Simulation summary

Compound & Case & Method & Remark & Segregation energy from a substitutional site in bulk NiSi (negative if bound) [eV] \\
\hline
Mg substituting for Si at the (110) twin boundary in MnP-type NiSi & substituting on the most compressed Si site, one solute atom per 0.68 nm² & r2SCAN & not checked against measurements & -0.41 \\